GGA-PBE predicts that a neutral In-on-Ga antisite in InGaO3 [R3c] (40-atom cell) has an average outward breathing displacement of the defect's nearest neighbours of 0.115 angstrom and a max. displacement of host atoms of 0.149 angstrom.
r²SCAN gives a neutral vacant Ge site (VGe) in Ge2Hf3 [#127] (40-atom cell) an average outward breathing displacement of the defect's nearest neighbours of -0.012 angstrom and a max. displacement of host atoms of 0.098 angstrom.
r²SCAN predicts that a neutral As antisite on the Al site (AsAl) in rock-salt aluminum arsenide (54-atom cell) has an average outward breathing displacement of the defect's nearest neighbours of 0.028 angstrom and a max. displacement of host atoms of 0.031 angstrom.
GGA-PBE gives a neutral vacant Sn site (VSn) in Pb2Se3Sn [#164] (24-atom cell) an average outward breathing displacement of the defect's nearest neighbours of 0.025 angstrom and a max. displacement of host atoms of 0.117 angstrom.
r²SCAN gives a neutral vacant C site (VC) (site 2 of 2) in AlC4SiTi6 [#187] (48-atom cell) an average outward breathing displacement of the defect's nearest neighbours of 0.064 angstrom and a max. displacement of host atoms of 0.073 angstrom.
GGA-PBEsol gives a neutral vacant Te site (VTe) in BaMgO6SrTe [#216] (40-atom cell) an average outward breathing displacement of the defect's nearest neighbours of 0.035 angstrom and a max. displacement of host atoms of 0.217 angstrom.
GGA-PBE gives a neutral vacant O site (VO) (next to 2 Si and 1 Sn) in ordered Sn0.5Si0.5O2 [#113] (24-atom cell) an average outward breathing displacement of the defect's nearest neighbours of -0.018 angstrom and a max. displacement of host atoms of 0.597 angstrom.
GGA-PBEsol gives a neutral Te vacancy in Mg3Cu2As2Te [P4/mmm] (32-atom cell) an average outward breathing displacement of the defect's nearest neighbours of -0.235 angstrom and a max. displacement of host atoms of 0.411 angstrom.
GGA-PBE predicts that a neutral vacant Ba site (VBa) in BaHfO6SrTi [#216] (40-atom cell) has an average outward breathing displacement of the defect's nearest neighbours of 0.054 angstrom and a max. displacement of host atoms of 0.073 angstrom.
GGA-PBEsol predicts that a neutral C vacancy (site 4 of 4) in Si8C5Ge3 [P-4] (32-atom cell) has an average outward breathing displacement of the defect's nearest neighbours of 0.101 angstrom and a max. displacement of host atoms of 0.128 angstrom.
r²SCAN predicts that a neutral Ge antisite on the Si site (GeSi) (site 1 of 2) in ordered Sn0.2Si0.3Ge0.5 [#8] (30-atom cell) has an average outward breathing displacement of the defect's nearest neighbours of 0.045 angstrom and a max. displacement of host atoms of 0.046 angstrom.
PBE+D3(BJ) gives a neutral S antisite on the Sb site (SSb) in antimony trisulfide (Sb2S3) [#166] (under +1.5% of biaxial strain in the (0001) plane, 35-atom cell) an average outward breathing displacement of the defect's nearest neighbours of -0.005 angstrom and a max. displacement of host atoms of 0.153 angstrom.
GGA-PBEsol gives a neutral vacant Ga site (VGa) in Ga4TbY [#191] (24-atom cell) an average outward breathing displacement of the defect's nearest neighbours of -0.205 angstrom and a max. displacement of host atoms of 0.205 angstrom.
r²SCAN+D3(BJ) predicts that a neutral vacant Zr site (VZr) in zirconium trichloride (ZrCl3) [#193] (24-atom cell) has an average outward breathing displacement of the defect's nearest neighbours of 0.046 angstrom and a max. displacement of host atoms of 0.426 angstrom.
GGA-PBEsol predicts that a neutral O vacancy (site 5 of 9) in Pb3Ti2SnO9 [Pm] (30-atom cell) has an average outward breathing displacement of the defect's nearest neighbours of 0.125 angstrom and a max. displacement of host atoms of 0.220 angstrom.
r²SCAN gives a neutral vacant S site (VS) in Mg4SSe2Te [#8] (32-atom cell) an average outward breathing displacement of the defect's nearest neighbours of -0.176 angstrom and a max. displacement of host atoms of 0.323 angstrom.
GGA-PBEsol predicts that a neutral vacant Al site (VAl) in AlCo2Nb [#123] (32-atom cell) has an average outward breathing displacement of the defect's nearest neighbours of -0.025 angstrom and a max. displacement of host atoms of 0.042 angstrom.
GGA-PBE predicts that a neutral Si vacancy (6-fold site) in Si2GeN4 [Imma] (28-atom cell) has an average outward breathing displacement of the defect's nearest neighbours of 0.372 angstrom and a max. displacement of host atoms of 0.611 angstrom.
r²SCAN gives a neutral vacant Ca site (VCa) in insoluble anhydrite (calcium sulfate) (48-atom cell) an average outward breathing displacement of the defect's nearest neighbours of 0.083 angstrom and a max. displacement of host atoms of 0.155 angstrom.
GGA-PBEsol predicts that a neutral Si antisite on the C site (SiC) in CO6Si2 [#5] (36-atom cell) has an average outward breathing displacement of the defect's nearest neighbours of 0.217 angstrom and a max. displacement of host atoms of 0.227 angstrom.
r²SCAN predicts that a neutral In antisite on the Al site (InAl) in AlInO3 [#161] (40-atom cell) has an average outward breathing displacement of the defect's nearest neighbours of 0.162 angstrom and a max. displacement of host atoms of 0.194 angstrom.
r²SCAN predicts that a neutral vacant Si site (VSi) (site 2 of 5) in Ge4Si5Sn3 [#156] (36-atom cell) has an average outward breathing displacement of the defect's nearest neighbours of -0.480 angstrom and a max. displacement of host atoms of 2.142 angstrom.
GGA-PBE gives a neutral Rh antisite on the Li site (RhLi) in Ga4Li2PtRh [#166] (32-atom cell) an average outward breathing displacement of the defect's nearest neighbours of -0.008 angstrom and a max. displacement of host atoms of 0.035 angstrom.
GGA-PBEsol gives a neutral Ge vacancy in Si2GeO6 [C2] (36-atom cell) an average outward breathing displacement of the defect's nearest neighbours of -0.202 angstrom and a max. displacement of host atoms of 0.401 angstrom.
GGA-PBE gives a neutral Ga antisite on the Sb site (GaSb) (site 3 of 5) in ordered In0.2Ga0.8Sb [#8] (30-atom cell) an average outward breathing displacement of the defect's nearest neighbours of -0.164 angstrom and a max. displacement of host atoms of 0.186 angstrom.
GGA-PBE gives a neutral Nb antisite on the Ti site (NbTi) (site 2 of 3) in B4NbTi3 [#6] (under -2.4% of biaxial strain in the (010) plane (on the ordered crystal's own axes), 32-atom cell) an average outward breathing displacement of the defect's nearest neighbours of 0.017 angstrom and a max. displacement of host atoms of 0.030 angstrom.
GGA-PBEsol predicts that a neutral vacant Pd site (VPd) in Fe2PdPt [#139] (32-atom cell) has an average outward breathing displacement of the defect's nearest neighbours of -0.041 angstrom and a max. displacement of host atoms of 0.053 angstrom.
GGA-PBEsol predicts that a neutral vacant C site (VC) (next to 2 Ta and 4 Ti) in CTaTi [#74] (24-atom cell) has an average outward breathing displacement of the defect's nearest neighbours of 0.020 angstrom and a max. displacement of host atoms of 0.069 angstrom.
r²SCAN predicts that a neutral vacant O site (VO) in rutile hafnium oxide (24-atom cell) has an average outward breathing displacement of the defect's nearest neighbours of -0.018 angstrom and a max. displacement of host atoms of 0.049 angstrom.
GGA-PBEsol predicts that a neutral Pb antisite on the Te site (PbTe) (site 2 of 2) in ordered PbSe0.2Te0.8 [#139] (30-atom cell) has an average outward breathing displacement of the defect's nearest neighbours of -0.005 angstrom and a max. displacement of host atoms of 0.206 angstrom.
r²SCAN predicts that a neutral vacant Zr site (VZr) in Ir2Si2TaZr [#31] (24-atom cell) has an average outward breathing displacement of the defect's nearest neighbours of -0.053 angstrom and a max. displacement of host atoms of 0.212 angstrom.
GGA-PBE gives a neutral O vacancy (site 3 of 3) in TiSi3O8 [C2/m] (36-atom cell) an average outward breathing displacement of the defect's nearest neighbours of -0.026 angstrom and a max. displacement of host atoms of 0.070 angstrom.